Formula & Space group & Case & experiment & Functional & Remark & Electron affinity χ [eV] \\
\hline
SnSb2Se2Te2 & R3m & sheet, 1 layer & - & rVV10 & doubtful & 4.9 \\
GaAlN$_2$ (010) surface & Cm & slab thickness = 6.3 Å & - & PBE & - & 3.6 \\
BiOBr & - & tin-on-bismuth substitution (SnBi) in a sheet, site fraction 1/8 & - & PBE & doubtful & 6.1 \\
GaAlP$_2$ (11$\bar{2}$0) surface & P3m1 & slab thickness = 9.6 Å & - & LDA & - & 4.2 \\
Al$_2$InGa$_3$Sb$_6$ (010) surface & Cm & slab thickness = 13.1 Å & - & HSE03 & - & 3.9 \\
Pt$_4$SeS$_7$ & - & bromine-on-sulfur substitution (BrS) (site 1 of 3) in a sheet, site fraction 1/21 & - & HSE06 & doubtful & 4.9 \\
AlGa3N4 & Cm & (010) surface, 7.9 Å film & - & PBEsol & - & 3.9 \\
Li$_2$TaNbO$_6$ (11$\bar{2}$0) surface & R$\bar{3}$ & slab thickness = 10.4 Å & - & HSE06@PBE & doubtful: the cells may differ in a second way, such as a distortion that only some of them made, so their differences needn't come from the stated change & 2.9 \\
B1 SrS (110) surface & - & slab thickness = 8.5 Å & - & PBEsol & - & 1.9 \\
GaGeTe & - & neutral Ge-on-Te antisite in a sheet, 24-atom cell & - & PBE & doubtful & 4.5 \\
SiGe (010) surface & Imm2 & 6.5-Å-thick slab passivated with hydrogen & - & HSE06 & - & 3.5 \\
LaY$_3$O$_6$ (11$\bar{2}$0) surface & P3m1 & slab thickness = 5.6 Å & - & PBEsol & - & 1.4 \\
zinc-blende GaSb (110) surface & - & slab thickness = 8.8 Å & electron affinity 4.06 eV (single crystal, (110) face, photoelectric threshold minus gap) & PBE & - & 4.0 \\
beta-Si$_3$N$_4$ (0001) surface & - & slab thickness = 7.3 Å & Si3N4 (amorphous): electron affinity 2.1 eV & rVV10 & - & 4.2 \\
Ga3As2Sb & I-4m2 & (100) surface, 8.4 Å film & - & BLYP & - & 3.7 \\
Li2ReCl6 & R-3 & sheet, 2 layers & - & HSE06@PBE & - & 4.6 \\
In$_2$AlAs$_3$ (11$\bar{2}$0) surface & P3m1 & slab thickness = 6.4 Å & - & LDA & - & 4.8 \\
Ga3AlP3As & Cm & (010) surface, 3.9 Å film & - & PBEsol & - & 3.6 \\
HgTe (110) surface & F$\bar{4}$3m & slab thickness = 6.9 Å & HgTe (F-43m): electron affinity 5.5 eV & PBEsol & - & 4.1 \\
HfZrO$_4$ (010) surface & Pc & slab thickness = 15.1 Å & - & HSE06@PBE & - & 2.9 \\
GaAl$_4$As$_5$ (11$\bar{2}$0) surface & R3m & slab thickness = 6.1 Å & - & PBE+D3(BJ) & - & 5.0 \\
InAlS$_3$ (10$\bar{1}$0) surface & R$\bar{3}$ & slab thickness = 7.3 Å & - & PBE+D3 & - & 5.0 \\
CdO (110) surface & F$\bar{4}$3m & slab thickness = 7.1 Å & - & r2SCAN & - & 5.0 \\
Zn$_2$STe (11$\bar{2}$0) surface & R3m & slab thickness = 8.2 Å & - & PBE+D3 & - & 3.3 \\
BiSbSTe2 & R3m & sheet, 2 layers & - & PBE+D3(BJ) & doubtful & 4.0 \\
SrCaSbI (110) surface & P4/mmm & slab thickness = 16.5 Å & - & HSE06+D4 & - & 3.0 \\
MgZnTe$_2$ (11$\bar{2}$0) surface & P3m1 & slab thickness = 6.6 Å & - & PBEsol & - & 3.4 \\
CdHgSSe (11$\bar{2}$0) surface & R3m & slab thickness = 6.5 Å & - & PBE & - & 4.5 \\
WTe2 & - & sheet & - & LDA & - & 3.7 \\
BaGa2As2 & P21/c & (010) surface, 4.9 Å film & - & PBEsol & - & 2.9 \\
Mg$_2$ZnO$_3$ (10$\bar{1}$0) surface & P$\bar{3}$m1 & slab thickness = 5.2 Å & - & PBEsol & - & 4.3 \\
TlGaSSe & - & sheet & - & r2SCAN & doubtful & 4.5 \\